First-principles data

tetragonal Ag5MgSr (I-4m2), -1% isotropic strain within the (001) plane | PET-MAD-S 1.6 (machine-learned potential) | strain-induced change in total energy 1.686 meV/atom | mean in-plane normal stress in the tension-positive convention -1.310 GPa
wolframite-type GaTaO4 (P2/c), -2% biaxial strain in the (010) plane | PET-OMAD-S (machine-learned potential) | strain-induced change in total energy 9.409 meV/atom | mean in-plane normal stress in the tension-positive convention -7.150 GPa